Q: What does HSE06 give for the (100) ordered Si$_{0.5}$Sn$_{0.5}$ surface in #53 (film thickness: 4.2 Å, termination: H)?
A: The computed minimum vertical band gap is 2.296 eV.

Task: estimate the r2SCAN result for ZrTiSi in #129.
Answer: volume 17.6 A^3/atom

Task: estimate the HSE06 result for W substituting for La in MgLa2GeO6 in R-3 (1 in 6) (remark: doubtful).
Answer: computed widest gap in the density of states around E$_F$ 2.876 eV

Q: What does r2SCAN give for a neutral Rb interstitial in RbTlClBr in P4/mmm (32-atom cell)?
A: The maximum change in position of a host atom is 1.124 Å.

Task: estimate the rVV10 result for a free-standing 2D crystal of magnesium telluride in #166 (number of layers: 3).
Answer: computed E$_g$ 2.16 eV
Experiment gives bulk MgTe (phase not stated) a band gap of 3.49 eV.

Task: estimate the HSE06 result for PtAu$_5$Sn$_6$Sb$_6$ in #1 (long dopant–dopant distance) (remark: doubtful: it includes the strain energy of another functional's geometry).
Answer: pair association energy (negative favors association) -0.012 eV

Q: What does r2SCAN give for the point defect $\mathrm{Va_{Cu}}$[0] (site 2 of 2) in Cu$_3$SiTe$_4$ in #121 (32-atom simulation cell, with respect to the elemental phases)?
A: The energy of formation is 0.66 eV.

Q: What does HSE06 give for ZrSiSe$_4$ in #88?
A: The volume is 21.9 A^3/atom.

Task: estimate the r2SCAN result for the point defect $\mathrm{Ce_{Ti}}$ (12-fold site) in Ti$_5$Te$_4$ in #87 (substitution level 1/15).
Answer: ΔE$_{sub}$ 0.77 eV

Q: What does PBEsol give for the point defect $\mathrm{Va_{U}}$[0] in UCu$_5$ in #216 (24-atom supercell, U-rich conditions)?
A: The energy of formation is 0.76 eV.

Q: What does rMS-RPBEl give for the (110) YAlC surface in #63 (13.0 Å thin film)?
A: The D(E) averaged from about 0.2 eV below to about 0.2 eV above E$_F$ is 0.446 states/eV per atom.

Q: What does vdW-DF2 give for the (11$\bar{2}$0) Co$_3$PdNi$_2$ surface in #187 (5.1 Å thin film) (remark: doubtful)?
A: The spin polarization near the Fermi level is -80.13 %.

Q: What does PBEsol give for the (110) surface of RuIrO4 in I41md (8.9 Å film)?
A: The workfunction is 5.80 eV.

Task: estimate the vdW-DF3-opt1 result for the (110) RuRhAlSi surface in #216 (10.4 Å thin film).
Answer: D(E) averaged from about 0.2 eV below to about 0.2 eV above E$_F$ 0.371 states/eV per atom

Task: estimate the r2SCAN result for Al substituting for Si in Mn2Ni3Si in P63/mmc (1 in 6).
Answer: ΔE$_{sub}$ 0.51 eV

Task: estimate the optB88-vdW result for the point defect $\mathrm{Al_{Zn}}$ (next to 4 Au, 4 Ir and 6 Zn) in Ir$_2$AuZn$_3$ in #123 (substitution level 1/12) (remark: doubtful).
Answer: D(E) averaged from about 0.4 eV below to about 0.4 eV above E$_F$ 0.277 states/eV per atom